Simulation summary

CsRbNaAs (space group P63mc) was studied in r2SCAN+D3(BJ) (remark: doubtful: it includes the strain energy of another functional's geometry), where its Rb2NaAs–Cs2NaAs mixing energy (P63/mmc endmembers as reference) equals 6.389 meV/atom.